In-Ga-Zn oxide (amorphous, 2:2:1 metal atomic ratio), Zn atom (bonded to 4 O at 1.92 to 2.13 Å), defect-free, quenched sample 8 by LAK on r2SCAN geometries (remark: such values missed their lab check; a learned potential made the glass) → ⁶⁷Zn C_Q 29.5 MHz
InGaZnO4 (amorphous, low density, 5.24 g/cm³), Zn atom (bonded to 4 O; 3.49 Å from the defect) at an O vacancy holding one H (charge +1; as H on metal; the missing O was bonded to 1 In, 1 Ga and 1 Zn; nearest metals In at 2.1 Å, Zn at 2.4 Å, Ga at 3.3 Å, In at 3.5 Å and Zn at 3.7 Å) by HSE06 on r2SCAN geometries (remark: such values missed their lab check; a learned potential made the glass; includes a lasting rearrangement of the glass) → ⁶⁷Zn C_Q 24.3 MHz
amorphous In-Zn mixed oxide with a molar In-to-Zn ratio of 1:3, Zn atom (bonded to 4 O; 3.94 Å from the defect) at an O vacancy (charge +2; the missing O was bonded to 4 In; nearest metals In at 2.2 Å, In at 2.5 Å, In at 2.6 Å, In at 2.6 Å and Zn at 2.9 Å) by r2SCAN meta-GGA (remark: such values missed their lab check; a learned potential made the glass) → ⁶⁷Zn C_Q 21.3 MHz, quadrupolar asymmetry parameter ηQ 0.81
In-Ga-Zn oxide (amorphous, 3:1:2 metal atomic ratio), Zn atom (bonded to 4 O at 1.90 to 2.03 Å), defect-free, quenched sample 1 by r2SCAN meta-GGA (remark: such values missed their lab check; a learned potential made the glass) → ⁶⁷Zn C_Q 35.0 MHz, quadrupolar asymmetry parameter ηQ 0.19
In-Ga-Zn oxide (amorphous, 5:1:6 metal atomic ratio), Zn atom (bonded to 4 O; to 5 O without the defect; 3.45 Å from the defect) at an O vacancy holding one H (charge -1; as H on metal; the missing O was bonded to 2 In and 2 Zn; nearest metals In at 1.6 Å, In at 1.9 Å, In at 2.5 Å, Zn at 2.5 Å and Zn at 2.8 Å) by LAK on r2SCAN geometries (remark: such values missed their lab check; a learned potential made the glass; it may ionize in a larger cell; metals trap two of the electrons, and in HSE06 such forms are almost never as stable as charge +1; includes a lasting rearrangement of the glass) → ⁶⁷Zn C_Q 17.4 MHz
amorphous In-Ga-Zn oxide (In:Ga:Zn = 1:1:2), Zn atom (bonded to 4 O; 3.78 Å from the defect) at an O vacancy holding one H (charge +1; as H on metal; the missing O was bonded to 1 In, 1 Ga and 2 Zn; nearest metals Zn at 2.0 Å, Zn at 2.0 Å, In at 2.2 Å, Ga at 2.5 Å and Zn at 3.4 Å) by r2SCAN meta-GGA (remark: such values missed their lab check; a learned potential made the glass) → ⁶⁷Zn C_Q -19.8 MHz, quadrupolar asymmetry parameter ηQ 0.65
amorphous In-Ga-Zn oxide (In:Ga:Zn = 1:1:4), Zn atom (bonded to 4 O; 3.86 Å from the defect) at interstitial H (charge +1; as a hydroxyl; nearest metals Ga at 2.5 Å, Zn at 2.5 Å, Zn at 2.5 Å, Zn at 2.6 Å and Zn at 2.9 Å) by LAK on r2SCAN geometries (remark: such values missed their lab check; a learned potential made the glass) → ⁶⁷Zn C_Q 16.7 MHz
amorphous In-Zn oxide (In:Zn = 1:5), Zn atom (bonded to 4 O; 3.79 Å from the defect) at an O vacancy holding one H (charge +1; as H on metal; the missing O was bonded to 1 In and 4 Zn; nearest metals Zn at 1.8 Å, Zn at 2.2 Å, In at 2.2 Å, Zn at 2.6 Å and Zn at 2.7 Å) by LAK on r2SCAN geometries (remark: such values missed their lab check; a learned potential made the glass; the sign means little, as η is near 1) → ⁶⁷Zn C_Q -18.7 MHz
amorphous In-Ga-Zn oxide (In:Ga:Zn = 4:2:3), Zn atom (bonded to 4 O; 3.11 Å from the defect) at an O vacancy (charge +2; the missing O was bonded to 1 In, 2 Ga and 1 Zn; nearest metals In at 2.2 Å, Ga at 2.2 Å, Ga at 2.4 Å, Zn at 3.1 Å and Ga at 3.2 Å) by HSE06 on r2SCAN geometries (remark: such values missed their lab check; a learned potential made the glass; the structure isn't a minimum in HSE06) → ⁶⁷Zn C_Q 23.8 MHz
In-Ga-Zn oxide (amorphous, 2:1:3 metal atomic ratio), Zn atom (neighbours O at 1.92, 2.09 and 2.13 Å; H at 1.54 Å; nearest metal Zn at 3.04 Å; 1.54 Å from the defect) at an O vacancy holding one H (charge -1; as H on metal; the missing O was bonded to 1 In, 2 Ga and 1 Zn; nearest metals Ga at 1.3 Å, In at 1.7 Å, Zn at 2.7 Å, Ga at 3.1 Å and Zn at 3.3 Å) by HSE06 on r2SCAN geometries (remark: such values missed their lab check; a learned potential made the glass; metals trap two of the electrons, and in HSE06 such forms are almost never as stable as charge +1) → ⁶⁷Zn C_Q -39.6 MHz, quadrupolar asymmetry parameter ηQ 0.30
In-Ga-Zn oxide (amorphous, 1:2:1 metal atomic ratio), Zn atom (bonded to 4 O at 1.92 to 2.08 Å), defect-free, quenched sample 4 by r2SCAN meta-GGA (remark: such values missed their lab check; a learned potential made the glass) → ⁶⁷Zn C_Q -15.6 MHz, quadrupolar asymmetry parameter ηQ 0.71
amorphous Ga-Zn mixed oxide with a molar Ga-to-Zn ratio of 1:1, Zn atom (neighbours O at 1.95, 1.96 and 2.15 Å; H at 1.64 Å; nearest metal Ga at 2.81 Å; 1.64 Å from the defect) at an O vacancy holding one H (charge -1; as H on metal; the missing O was bonded to 2 Ga and 2 Zn; nearest metals Ga at 1.5 Å, Ga at 1.6 Å, Zn at 1.9 Å, Zn at 2.4 Å and Zn at 2.9 Å) by r2SCAN meta-GGA (remark: such values missed their lab check; a learned potential made the glass; metals trap two of the electrons, and in HSE06 such forms are almost never as stable as charge +1) → ⁶⁷Zn C_Q 21.7 MHz, quadrupolar asymmetry parameter ηQ 0.11
amorphous In-Zn mixed oxide with a molar In-to-Zn ratio of 1:2, Zn atom (bonded to 4 O at 1.94 to 2.07 Å), defect-free, quenched sample 1 by r2SCAN meta-GGA (remark: such values missed their lab check; a learned potential made the glass) → ⁶⁷Zn C_Q 20.1 MHz, quadrupolar asymmetry parameter ηQ 0.25
amorphous In-Ga-Zn oxide (In:Ga:Zn = 4:1:1), Zn atom (bonded to 4 O; to 5 O without the defect; 3.49 Å from the defect) at interstitial H (charge -1; as H on metal; nearest metals In at 1.8 Å, In at 2.5 Å, In at 2.9 Å, Zn at 3.3 Å and Zn at 3.5 Å) by r2SCAN meta-GGA (remark: such values missed their lab check; a learned potential made the glass; usually not the lowest form at this charge; includes a lasting rearrangement of the glass) → ⁶⁷Zn C_Q -21.5 MHz, quadrupolar asymmetry parameter ηQ 0.43
In-Ga-Zn oxide (amorphous, 1:3:2 metal atomic ratio), Zn atom (bonded to 5 O at 2.02 to 2.37 Å), defect-free, quenched sample 5 by LAK on r2SCAN geometries (remark: such values missed their lab check; a learned potential made the glass) → ⁶⁷Zn C_Q 19.6 MHz
In-Ga-Zn oxide (amorphous, 2:1:1 metal atomic ratio), Zn atom (bonded to 5 O; 3.70 Å from the defect) at an O vacancy (charge 0; the missing O was bonded to 2 Ga and 1 Zn; nearest metals Zn at 1.5 Å, Ga at 1.6 Å, Ga at 2.3 Å, Ga at 2.5 Å and Ga at 3.4 Å) by LAK on r2SCAN geometries (remark: such values missed their lab check; a learned potential made the glass) → ⁶⁷Zn C_Q -20.8 MHz